Calculated properties

Compound, Case, Functional, Remark, Forward intrinsic coercive field (maximum-slope estimate from the switching path) [MV/cm], Backward intrinsic coercive field (maximum-slope estimate from the switching path) [MV/cm]
"Pca2₁ HfO2 with 6.25% Y on cation sites, compensated by vacancies on 1.56% of O sites", "biaxially strained (+1%) (001) film, single Hf30Y2O63 SQS, coherent polarization reversal through the tetragonal structure", r²SCAN+rVV10, "this method missed its lab check; the tetragonal structure is no minimum here, so the path may pass by others; real films switch at far lower fields", 14.2, 12.7
"Pca2₁ HfO2 with 6.25% Ca on cation sites, compensated by vacancies on 3.12% of O sites", "biaxially strained (-2%) (111) film, single Hf30Ca2O62 SQS, coherent polarization reversal through the tetragonal structure", PBEsol, the same calculation in r2SCAN+rVV10 missed its lab check; the tetragonal structure is distorted; real films switch at far lower fields, 10.2, 13.9